Formula; System; Functional; Remark; ΔEB(Ga 1s, initial state) with respect to the pristine-film Ga average [eV]; Ga 1s BE shift (initial state only, same atom, defective minus pristine) [eV]
amorphous oxide with a metal composition of In:Ga:Zn = 2:3:1; "Ga atom (bonded to 5 O; 3.18 Å from the defect) at an O vacancy holding one H (charge +1; as H on metal; the missing O was bonded to 1 In and 2 Ga; nearest metals Ga at 2.0 Å, In at 2.0 Å, Ga at 2.4 Å, Ga at 3.5 Å and Zn at 3.5 Å)"; r²SCAN; "not checked against measurements; a learned potential made the glass; without the cell's charged background, about 0.2 eV higher per unit of positive charge; with the core hole its sign may differ"; -0.23; 0.11
InGaZnO₄ in the amorphous state; "Ga atom (bonded to 5 O; 3.86 Å from the defect) at an O vacancy holding one H (charge +1; as H on metal; the missing O was bonded to 1 In, 1 Ga and 1 Zn; nearest metals In at 1.9 Å, Ga at 2.3 Å, Zn at 2.4 Å, In at 2.8 Å and In at 3.4 Å)"; r²SCAN; "not checked against measurements; a learned potential made the glass; without the cell's charged background, about 0.2 eV higher per unit of positive charge; with the core hole its sign may differ"; 0.11; 0.00